## Si, doped with 10^19.15 cm⁻³ B and 10^19.1 cm⁻³ As, grown at 1200 °C
VASP (PBEsol with hybrid band edges) results
remark: in holes, at the solubility limit
log₁₀(doping limit/cm⁻³): 19.92

## NiRhIr2 [P4/nmm], wavelength: 633, thickness: 10
r2SCAN results
smallest principal plasma frequency ħω_p: 4.35 eV
spectral reflectance at 633 nm: 76 %
plasmonic FOM (−Re ε/Im ε) at 633 nm: 0.60
CIELAB L*: 90
colour coordinate a*: -1
CIELAB b*: 1

## 550 °C-annealed InP with an AlP content of 15% and beryllium doping of 10^18.3 cm⁻³ (growth conditions: 720 °C, anion share 0.75, 10^−1 bar hydrogen)
VASP (PBEsol) results
decimal logarithm of the hole number density per cubic centimetre: 18.19
thermal ionisation energy of the acceptor: 0.0403 eV
log₁₀ of the concentration of compensating charges in cm⁻³: 14.52
supersaturation in energy terms: 0.161 eV

## ordered Ba0.5Sr0.5ZrO3(110) surface [Fm-3m]
r2SCAN+rVV10 results
surface energy σ: 1.5 J/m²

## slab of Si(111) (surface site fractions ⅔ H and ⅓ I, lattice strain +2%)
VASP (HSE06) results
ionization energy: 5.36 eV
electron affinity energy: 4.33 eV

## Sr2PdO3 [Immm]
r2SCAN+rVV10 results
E_form: -2.3 eV atom⁻¹

## HgUO4 [Cmmm]
r2SCAN+rVV10 results
E_form: -2.3 eV atom⁻¹

## Th3Pa [Pm-3m], (111) surface
PBE results
electron work function: 3.4 eV